{"compound": "Ti5Co2AuC5", "space_group": "Pmma", "method": "GGA-PBEsol", "remark": "the magnetic order is undecided", "magnetic moment [Bohr magnetons per atom]": 0.21}
{"compound": "Cu2MgSnS4 (copper magnesium tin sulfide)", "space_group": "Pm", "method": "r2SCAN+rVV10", "shear elastic modulus [GPa]": 29, "E-modulus [GPa]": 77}
{"compound": "Al(NO3)3", "space_group": "P-3c1", "method": "r²SCAN", "magnetic moment [Bohr magnetons per atom]": 0.00}
{"compound": "rhombohedral perovskite caesium germanium iodide", "method": "r²SCAN", "formation energy [eV/atom]": -0.94}
{"compound": "InTaO2", "space_group": "P21/c", "method": "r²SCAN", "formation energy [eV/atom]": -2.09}
{"compound": "CuCo3O4", "space_group": "P21/m", "method": "r2SCAN+U", "mass density [g/cm3]": 6.45, "energy above the convex hull of competing phases [meV atom⁻¹]": 45}
{"compound": "Mo5P3", "space_group": "P21/m", "method": "r2SCAN+rVV10", "magnetic moment [Bohr magnetons per atom]": 0.00}
{"compound": "NaCdAs", "space_group": "P63mc", "method": "r2SCAN+rVV10", "magnetic moment [Bohr magnetons per atom]": 0.00}
{"compound": "YCuAu2", "space_group": "Pmmn", "method": "r2SCAN+rVV10", "volume [Å3/atom]": 18.4}
{"compound": "Sr7Sc2Hf4V2As2O17", "space_group": "I4/mmm", "method": "r²SCAN", "mass density [g/cm3]": 6.31, "energy above the convex hull of competing phases [meV atom⁻¹]": 23, "E_coh per atom [eV/atom]": 6.40}
{"compound": "Fe2TcO5", "space_group": "C2/c", "method": "r2SCAN+U", "K0 [GPa]": 206}
{"compound": "Sc3NbN4", "space_group": "P63/mmc", "method": "r²SCAN", "mass density [g/cm3]": 5.34, "energy above the convex hull of competing phases [meV atom⁻¹]": -2, "E_coh per atom [eV/atom]": 6.74, "D(EF) [per eV per atom]": 0.05}